Compound, Symmetry, System, Functional, Remark, Highest zone-center phonon [cm⁻¹]
B₂GeMgO₆, "R-3, No. 148", "biaxial ε∥ = +4.5%, (11-20) plane", r²SCAN, without LO-TO splitting, 1235